silver sulfide (Ag2S) (Pn-3m) / r2SCAN meta-GGA / formation energy from the elements: -0.08 eV atom⁻¹ [experiment: Ag2S (orthorhombic, P21/c): formation enthalpy -32.61 kJ/mol, or -0.1127 eV/atom]
LaH2F (P6/mmm) / r2SCAN meta-GGA (remark: doubtful: it includes the strain energy of another functional's geometry) / formation energy from the elements: -1.80 eV atom⁻¹